Simulation summary

With GGA-PBEsol, we obtain for full-Heusler Fe2TiGe (Fm-3m) an elastic shear modulus of 139 GPa and an elastic modulus of 349 GPa.
Calculations on monoclinic LiMoO2 (C2/m) with r²SCAN+U yield an elastic shear modulus of 43 GPa and an elastic modulus of 113 GPa.
Calculations on orthorhombic Sn2GeRuS4 (Cmc21) with r²SCAN yield an elastic shear modulus of 26 GPa and an elastic modulus of 65 GPa.
Calculations on orthorhombic Li6WNiAs4 (I222) with r²SCAN+rVV10 yield an elastic shear modulus of 35 GPa and an elastic modulus of 85 GPa.
Calculations on Ac3Co2NbO9 (P21/c) with r²SCAN+U yield an elastic shear modulus of 63 GPa and an elastic modulus of 165 GPa.
With r²SCAN, we obtain for tetragonal Cs3MnH5 (I4/mcm) an elastic shear modulus of 8 GPa and an elastic modulus of 21 GPa.
Calculations on monoclinic Rh6VO4(PO4)5 (C2) with r²SCAN yield an elastic shear modulus of 68 GPa and an elastic modulus of 172 GPa.
With r²SCAN, we obtain for orthorhombic VF3 (Cmcm) an elastic shear modulus of 38 GPa and an elastic modulus of 80 GPa.
Calculations on trigonal CaSc4B4ON2 (P-3m1) with GGA-PBEsol yield an elastic shear modulus of 145 GPa and an elastic modulus of 342 GPa.
With r²SCAN, we obtain for orthorhombic ThSn2O6 (Pca21) an elastic shear modulus of 86 GPa and an elastic modulus of 223 GPa.
With r²SCAN+rVV10, we obtain for monoclinic ZrMo2O8 (C2/m) an elastic shear modulus of 28 GPa and an elastic modulus of 64 GPa.
With r²SCAN+rVV10, we obtain for cubic PtHgSb (F-43m) an elastic shear modulus of 17 GPa and an elastic modulus of 47 GPa.
With r²SCAN, we obtain for Ba2ZrTeO6 (Fm-3m) an elastic shear modulus of 77 GPa and an elastic modulus of 196 GPa.
With r²SCAN, we obtain for monoclinic Rb2ZrTe3 (P21/c) an elastic shear modulus of 5 GPa and an elastic modulus of 14 GPa.
Calculations on rhombohedral Bi6WO12 (R-3) with r²SCAN yield an elastic shear modulus of 28 GPa and an elastic modulus of 74 GPa.
With r²SCAN+rVV10, we obtain for cubic Lu3Cu3Sb4 (I-43d) an elastic shear modulus of 58 GPa and an elastic modulus of 144 GPa.